Computed values

We ran ωB97M-V//ωB97X-D3(BJ) on the gas-phase reaction HfCpCl3 + SiH3OH → Hf(OSiH3)CpCl2 + HCl (second reactant: a molecular model of a lone silanol, in its smallest model; surface modeled: silica) (remark: not checked against measurements) and found that its free enthalpy of reaction ΔrG at 100 °C and 1 bar is 8.0 kJ mol⁻¹, its free enthalpy of reaction ΔrG at 200 °C and 1 bar is 11.6 kJ mol⁻¹, its free enthalpy of reaction ΔrG at 300 °C and 1 bar is 15.3 kJ mol⁻¹ and its free enthalpy of reaction ΔrG at 400 °C and 1 bar is 19.0 kJ mol⁻¹.